PBEsol on HSE06 geometries predicts that the In–Be complex (In$_{Ga}$–Be$_{Ga}$) in hexagonal GaN (charge 0, spin 1/2, about C1 symmetry, nucleus: Ga with 4 N at 1.93 to 1.96 Å, 1.94 Å from the atom with the most spin) has a nuclear quadrupole coupling constant (NQCC) of gallium-69 of 12.7 MHz and an atomic spin population (Voronoi partitioning) of -0.001 electrons.
DD-PBE0 on HSE06 geometries predicts that the Li–Ga complex (Li$_{Mg}$–Ga$_{Mg}$) in magnesium oxide (MgO) in Fm-3m, cubic (charge -1, spin 1/2, about C2v symmetry, nucleus: Ga with 4 O at 2.03 to 2.19 Å, part of the defect and with the most spin) (remark: this charge is never the stable one) has a nuclear quadrupole coupling constant (NQCC) of gallium-69 of 9.87 MHz and an atomic spin population (Voronoi partitioning) of 0.413 electrons.
DD-PBE0 on HSE06 geometries gives the Zn–Sn complex (Zn$_{Ga}$–Sn$_{Ga}$) in β-Ga$_{2}$O$_{3}$ (charge +1, spin 1/2, on the Ga site with 4 O at a mean 1.84 Å and the Ga site with 6 O at a mean 2.00 Å, about Cs symmetry, nucleus: Ga with 6 O at 1.88 to 2.10 Å, 4.36 Å from the atom with the most spin, mean of 2 alike) (remark: the sign means little, as η is near 1) a nuclear quadrupole coupling constant (NQCC) of gallium-69 of 16.8 MHz.
HSE06 gives the Cu–Ga complex (Cu$_{i}$–Ga$_{Al}$) in sapphire (Al$_{2}$O$_{3}$) (charge +3, spin 1, about C1 symmetry, nucleus: Ga with 6 O at 1.85 to 2.20 Å, part of the defect, 3.78 Å from the atom with the most spin) a nuclear quadrupole coupling constant (NQCC) of gallium-69 of 17.6 MHz, an electric field gradient asymmetry parameter of 0.63, an atomic spin population (Voronoi partitioning) of 0.002 electrons and a N$_{d}$↑ − N$_{d}$↓ in the atom's PAW sphere of 0.002 electrons.
PBEsol on HSE06 geometries predicts that the Y–Ga complex (Y$_{Zr}$–Ga$_{Hf}$) in ordered Hf$_{0.5}$Zr$_{0.5}$O$_{2}$ in Pc, monoclinic (polar orthorhombic phase, Hf and Zr in alternate (001) planes, charge -1, spin 1/2, about C1 symmetry, nucleus: Ga with 6 O at 1.98 to 2.06 Å, part of the defect, 2.0 Å from the atom with the most spin) (remark: this charge is never the stable one) has a nuclear quadrupole coupling constant (NQCC) of gallium-69 of 11.8 MHz and an atomic spin population (Voronoi partitioning) of -0.007 electrons.
PBEsol on HSE06 geometries gives the vacancy–Ga complex (V$_{N}$–Ga$_{Al}$) in w-AlN (charge +2, spin 1/2, about Cs symmetry, nucleus: Ga with 3 N at 1.89 to 1.90 Å, part of the defect and with the most spin) a nuclear quadrupole coupling constant (NQCC) of gallium-69 of 69.7 MHz and an atomic spin population (Voronoi partitioning) of 0.209 electrons.
HSE06 predicts that Rh on Ga's site in InGaZnO4 in P2/m (Ga and Zn ordered in rows, charge -1, spin 1/2, about Cs symmetry, nucleus: Ga with 5 O at 1.92 to 1.98 Å, 3.1 Å from the atom with the most spin) has a nuclear quadrupole coupling constant (NQCC) of gallium-69 of -12.9 MHz, an electric field gradient asymmetry parameter of 0.25, an atomic spin population (Voronoi partitioning) of 0.000 electrons and a s-orbital spin population in the atom's PAW sphere of -0.001 electrons.